Simulation summary

## Li3SbS4 (I-42m)
r2SCAN results
density: 2.58 g/cm³
energy above competing phases: -25 meV/atom
cohesive energy: 3.38 eV/atom

## lead magnesium fluoride (Pb2MgF6) (I4/mmm)
r2SCAN results
net magnetic moment: 0.0 μB per atom

## lanthanum titanium osmium oxide (LaTiOsO6) (P4_2/m)
r2SCAN results
net magnetic moment: 0.0 μB per atom

## cesium tin chloride (CsSnCl3) (R3m)
r2SCAN results
formation energy: -1.6 eV per atom

## Ba-Mg-Ru compound Ba2Mg14Ru3 (R-3m)
r2SCAN results
volume: 23 Å³ per atom

## Sm6O8(O2) (C2/m)
HSE06 results
remark: 4f levels left out
theoretical least direct gap: 5.24 eV

## nickel silicide (Ni12Si5) (I4/m)
r2SCAN results
volume: 11 Å³ per atom

## Hf2F (R-3m)
r2SCAN+rVV10 results
density: 11.59 g/cm³
cohesive energy: 6.34 eV/atom
states at Fermi level: 0.416 per eV per atom